BAs3O6 in P21, (010) surface; r²SCAN; surface energy σ: 0.1 J/m2
BC14NSi16 in P1, No. 1, (010)-oriented surface; r²SCAN; surface energy σ: 2.8 J/m2
LiGa6Si in R-3m, (12-32) surface; r²SCAN (remark: may be polar); surface energy σ: 0.9 J/m2
AlWO4 in C2/m, (11-1) surface; r²SCAN; surface energy σ: 1.6 J/m2